Calculated properties

## TlLaSnBr6 [P-31c, trigonal], Sn-119 Moessbauer spectrometry
r2SCAN+rVV10 results
isomer shift against CaSnO3 or SnO2 (Sn): 4.22 mm/s
quadrupole splitting (Sn): -0.04 mm/s
field gradient Vzz (Sn): 0.45 ×10²¹ V/m²
field gradient's asymmetry (Sn): 0.00

## SnGe5Te7 [Cmc21, orthorhombic], Sn-119 Moessbauer spectrometry
r2SCAN+rVV10 results
isomer shift against CaSnO3 or SnO2 (Sn): 3.12 mm/s
quadrupole splitting (Sn): -0.65 mm/s
field gradient Vzz (Sn): 7.50 ×10²¹ V/m²
field gradient's asymmetry (Sn): 0.55

## La5AuSn3 [P63/mcm, hexagonal], Sn-119 Moessbauer spectrometry
DFT-r2SCAN results
isomer shift against CaSnO3 or SnO2 (Sn): 1.90 mm/s
quadrupole splitting (Sn): -0.66 mm/s
field gradient Vzz (Sn): 7.78 ×10²¹ V/m²
field gradient's asymmetry (Sn): 0.39

## NaLiSnAs2 [C2/m, monoclinic], Sn-119 Moessbauer spectrometry
r2SCAN+rVV10 results
isomer shift against CaSnO3 or SnO2 (Sn): 1.77 mm/s
quadrupole splitting (Sn): -0.53 mm/s
field gradient Vzz (Sn): 6.17 ×10²¹ V/m²
field gradient's asymmetry (Sn): 0.51

## RbNdSnBr6 [P312, trigonal], Sn-119 Moessbauer spectrometry
r2SCAN+rVV10 results
isomer shift against CaSnO3 or SnO2 (Sn): 4.23 mm/s
quadrupole splitting (Sn): -0.01 mm/s
field gradient Vzz (Sn): 0.143 ×10²¹ V/m²
field gradient's asymmetry (Sn): 0.00

## GdCuSnSe2S [Cmcm], 119Sn Mössbauer spectrum
DFT-r2SCAN results
isomer shift against CaSnO3 or SnO2 (Sn): 4.00 mm/s
quadrupole splitting (Sn): 0.36 mm/s
field gradient Vzz (Sn): -4.35 ×10²¹ V/m²
field gradient's asymmetry (Sn): 0.25

## Au8In3Sn [Cm, monoclinic], Sn-119 Moessbauer spectrometry
DFT-r2SCAN results
isomer shift against CaSnO3 or SnO2 (Sn): 2.17 mm/s
quadrupole splitting (Sn): -0.36 mm/s
field gradient Vzz (Sn): 4.09 ×10²¹ V/m²
field gradient's asymmetry (Sn): 0.62

## KHgSnBr5 [C2/c, monoclinic], Sn-119 Moessbauer spectrometry
r2SCAN+rVV10 results
isomer shift against CaSnO3 or SnO2 (Sn): 4.21 mm/s
quadrupole splitting (Sn): 0.60 mm/s
field gradient Vzz (Sn): -7.28 ×10²¹ V/m²
field gradient's asymmetry (Sn): 0.09